Simulation summary

Calculations on HgMgSSe (R3m) with r2SCAN+rVV10 yield a magnetic moment of 0.00 μB/atom.
With r²SCAN, we obtain for Sr2Ti3Ta4O18 (P21/c) a magnetic moment of 0.00 μB/atom.
Calculations on chalcopyrite CuInSe2 (I-42d) with r2SCAN+rVV10 yield a magnetic moment of 0.00 μB/atom.
Calculations on CuSb3Si2 (Cc) with r²SCAN yield a magnetic moment of 0.00 μB/atom.
Calculations on C7NS8Y16 (P-1) with HSE06 yield a magnetic moment of 0.00 μB/atom.
With r²SCAN, we obtain for CrPd6Te2 (I4mm) a magnetic moment of 0.00 μB/atom.
With r²SCAN, we obtain for Mg4Hg3In (Pmmm) a magnetic moment of 0.00 μB/atom.
Calculations on As2GaK2Na (Ibam) with r2SCAN+rVV10 yield a magnetic moment of 0.00 μB/atom.
With r2SCAN+U, we obtain for B15Co8InO32 (P1) a magnetic moment of 0.00 μB/atom.
With r2SCAN+rVV10, we obtain for B2NdRh3 (P6/mmm) (remark: 4f moments left out) a magnetic moment of 0.00 μB/atom.
With r²SCAN, we obtain for CaGeSr (Pnma) a magnetic moment of 0.00 μB/atom.
Calculations on CaCuO4V (Cmcm) with r²SCAN yield a magnetic moment of 0.00 μB/atom.
With r2SCAN+rVV10, we obtain for F6InNa3 (P2_1/c) a magnetic moment of 0.00 μB/atom.
With r²SCAN, we obtain for Al3Sc4Zn (R-3m) a magnetic moment of 0.00 μB/atom.
With r²SCAN, we obtain for B36SbSc17 (R-3m) a magnetic moment of 0.00 μB/atom.
With HSE06+D3, we obtain for C2F6O6S2Zn (R-3) a magnetic moment of 0.00 μB/atom.
Calculations on Er2Pd3In (P-3m1) with r²SCAN (remark: 4f moments left out) yield a magnetic moment of 0.00 μB/atom.
Calculations on BaBi2Ga (C2/c) with r²SCAN yield a magnetic moment of 0.00 μB/atom.
With r2SCAN+U, we obtain for Ca3O32P8PdV4 (C2/m) (remark: the magnetic order is undecided) a magnetic moment of 0.04 μB/atom.
With r2SCAN+rVV10, we obtain for Ag4O4Si (P4_2/n) a magnetic moment of 0.00 μB/atom.
With r2SCAN+rVV10, we obtain for Co2Se13Ta4 (C2/m) a magnetic moment of 0.00 μB/atom.
Calculations on Au3Ba3Zn2 (Cmcm) with r²SCAN yield a magnetic moment of 0.00 μB/atom.
With r2SCAN+rVV10, we obtain for ZnAs2 (P-3m1) a magnetic moment of 0.00 μB/atom.
With r²SCAN, we obtain for Ca2AuGa5 (Cmcm) a magnetic moment of 0.00 μB/atom.